Crystal; Space group; Case; Theory; Remark; Result
CaAg₂; Imma; +3% biaxial strain in the (010) plane; HISS; without LO-TO splitting; highest Γ-point phonon frequency 187 cm⁻¹
ScPd₂Zn₃; P6/mmm; -; HSE06; -; "C33 214.3 GPa; C44 42.67 GPa; polycrystalline Poisson's ratio ν (Hill average) 0.327; longitudinal wave velocity of the polycrystalline aggregate 4.769 km/s; transverse wave speed c_T in a polycrystalline solid 2.418 km/s; Debye temperature from elastic wave velocities 318.1 K"